First-principles data

compound & method & remark & result \\
\hline
amorphous Ge$_{10}$P$_{5}$Se$_{78}$Te$_{7}$ & r2SCAN+rVV10 & a learned potential made the glass & harmonic heat capacity (100 K) 0.220 J/(g K); harmonic heat capacity (150 K) 0.259 J/(g K); harmonic heat capacity (200 K) 0.279 J/(g K); harmonic heat capacity (250 K) 0.291 J/(g K); harmonic heat capacity (300 K) 0.297 J/(g K); harmonic heat capacity (400 K) 0.304 J/(g K) \\
amorphous 58.6ZnO-25.1HfO$_{2}$-11.5ZrO$_{2}$-4.7In$_{2}$O$_{3}$ (mol%) & r2SCAN+rVV10 & a learned potential made the glass & harmonic heat capacity (500 K) 0.445 J/(g K); harmonic heat capacity (600 K) 0.457 J/(g K) \\